First-principles data

Ta2PdS6 in C2/m; r²SCAN+rVV10; E_f -0.98 eV atom⁻¹